Within PET-MAD-S 1.6+D3(BJ) (machine-learned potential), C26H10F4S4 (P21/c) (at 1 GPa) is found to have a lowest optical phonon frequency at Γ (imaginary shown as negative) of 21.34 cm⁻¹.
Within EAM (force field), WPt4Cu3 (I4/mmm) is found to have a lowest optical phonon frequency at Γ (imaginary shown as negative) of 77.44 cm⁻¹.
tetragonal K2BrI (P4/mmm) was studied in vdW-DF3-opt2, where its lowest optical phonon frequency at Γ (imaginary shown as negative) equals 33.00 cm⁻¹.
AuCuCl6 (R-3) was studied in SevenNet-l3i5 (machine-learned potential), where its lowest optical phonon frequency at Γ (imaginary shown as negative) equals -142.2 cm⁻¹.
Within HSE06, ZnAl2B6 (P6/mmm) is found to have a lowest optical phonon frequency at Γ (imaginary shown as negative) of 169.2 cm⁻¹.
Within PBEsol, trigonal GaAlP2 (P3m1) (+1% equibiaxial strain in (0001)) is found to have a lowest optical phonon frequency at Γ (imaginary shown as negative) of 86.63 cm⁻¹, a mean high-frequency relative permittivity of 9.512 and a n∞ (orientational average) of 3.084.
Within r²SCAN, orthorhombic FePt2Pd (Pmmm) is found to have a lowest optical phonon frequency at Γ (imaginary shown as negative) of 78.30 cm⁻¹.
Within PET-OMat-S (machine-learned potential), monoclinic Mn4P3 (C2/m) is found to have a lowest optical phonon frequency at Γ (imaginary shown as negative) of 97.07 cm⁻¹.
Within PBEsol, cubic BaMoSe3 (Pm-3m) is found to have a lowest optical phonon frequency at Γ (imaginary shown as negative) of -57.78 cm⁻¹.
hexagonal ZnWN2 (P63/mmc) was studied in HSE06, where its lowest optical phonon frequency at Γ (imaginary shown as negative) equals 56.41 cm⁻¹.
SrZn2O3 (Immm) was studied in HSEsol, where its lowest optical phonon frequency at Γ (imaginary shown as negative) equals 97.95 cm⁻¹.
tetragonal TaNi4Al5 (P4/mmm) was studied in PBEsol, where its lowest optical phonon frequency at Γ (imaginary shown as negative) equals 79.02 cm⁻¹.
orthorhombic Pb2Sn4MgCdTe8 (Fmmm) was studied in PET-MAD-S 1.6 (machine-learned potential), where its lowest optical phonon frequency at Γ (imaginary shown as negative) equals -44.08 cm⁻¹.
monoclinic HfNb4 (C2/m) was studied in PBEsol, where its lowest optical phonon frequency at Γ (imaginary shown as negative) equals 60.79 cm⁻¹.
Cu3In2Sn (Amm2) was studied in SevenNet-0 (machine-learned potential), where its lowest optical phonon frequency at Γ (imaginary shown as negative) equals -30.16 cm⁻¹.
Li2MgCoN2 (R3m) was studied in PET-OMat-S (machine-learned potential) (remark: not the ground state), where its lowest optical phonon frequency at Γ (imaginary shown as negative) equals 207.3 cm⁻¹.